## BaMg2F6 in P4/mmm
r²SCAN results
heat of formation: -3.92 eV per atom

## AgInTeSe in Cc
r²SCAN+rVV10 results
heat of formation: -0.41 eV per atom

## rhombohedral CdHgSSe in #160
r²SCAN+rVV10 results
heat of formation: -0.47 eV per atom

## hexagonal GeMn in #194
r²SCAN results
heat of formation: -0.12 eV per atom

## orthorhombic O4SnV in #65
HSE06 results
heat of formation: -2.10 eV per atom

## monoclinic F8Hg3K2 in #12
r²SCAN results
heat of formation: -2.01 eV per atom

## orthorhombic B3H8Na in #31
r²SCAN+rVV10 results
heat of formation: -0.21 eV per atom

## cubic As7BiIn8 in #216
r²SCAN+rVV10 results
heat of formation: -0.30 eV per atom